BaTaO3 in Pm-3m was studied in SevenNet-0 (machine-learned potential), where its Voigt–Reuss–Hill shear modulus equals 78.24 GPa, its aggregate Young's modulus Y (VRH) equals 203.4 GPa, its C11 equals 312.5 GPa, its C12 equals 97.74 GPa, its C44 equals 63.17 GPa and its polycrystalline Poisson's ratio ν (Hill average) equals 0.300. Within HSE06, a (110)-oriented rock-salt potassium hydride surface (15.9 Å thick layer) is found to have a computed band gap Eg of 3.3 eV. cadmium aluminum oxide (CdAl2O4) in Cmcm, #63 was studied in PBEsol, where its volume equals 10 Å³ per atom. Within PET-OMat-S (machine-learned potential), a (010)-oriented FeCoB surface in Ima2, #46 (10.0 Å thick layer) is found to have an E_surf of 3.2 J m⁻².